Simulation summary

Within r²SCAN+rVV10, an I4/mmm bismuth oxyselenide (101)/P4mm lead titanate (100) junction is found to have a work of separation of 0.93 J/m², a shortest distance across of 1.97 Å and an interface dipole of -0.57 eV.

Within HSE06+SOC, the Ga0.6875In0.3125Sb–InSb0.4375As0.5625 heterointerface grown on InSb0.4375As0.5625(001) (remark: a layer has next to no gap) is found to have an electron barrier from the first layer into the second of -0.466 eV, a hole barrier from the first layer into the second of 0.285 eV, a theoretical first layer's gap of 0.208 eV and a theoretical second layer's gap of 0.028 eV.

Within r²SCAN+rVV10, a Fm$\bar{3}$m silver(110)/P$\bar{1}$ In$_4$Sn$_3$O$_{12}$(001) junction (remark: this method failed a lab check: work of separation) is found to have a work of separation of 1.23 J/m².

Within r2SCAN, Cu as an interstitial at the interface of In0.5Al0.5P on In0.5Ga0.5P(001) (0.78×10¹⁴ per cm²) is found to have a segregation energy (from the interior of In0.5Ga0.5P) of -0.17 eV and a segregation energy (from the interior of In0.5Al0.5P) of 0.01 eV.

Within r²SCAN+rVV10, P6/mmm TaB2(10-11) on Fm-3m VN(100) is found to have a work of separation of 1.87 J/m², a shortest distance across of 2.13 Å and a contact potential of 0.78 eV.

ML phosphorene in contact with gold(111) was studied in r²SCAN+rVV10 with HSE06 band edges (remark: this method failed a lab check: a barrier's change between two contacts, against spectra), where its electron barrier equals 0.592 eV and its hole barrier equals 0.926 eV.

R$\bar{3}$m CaGa$_2$As$_2$(10$\bar{1}$4) on top of R$\bar{3}$m yttrium oxyfluoride (0001) was studied in r²SCAN+rVV10 with HSE06 band edges, where its valence offset (film less substrate) equals 4.92 eV and its conduction offset (film less substrate) equals -1.34 eV.

Within r²SCAN+rVV10, a R$\bar{3}$m LaCuO$_2$(01$\bar{1}$2)/Pm$\bar{3}$m strontium titanate (100) junction is found to have a work of separation of 1.74 J/m², a shortest distance across of 1.90 Å and an interface dipole of -1.02 eV.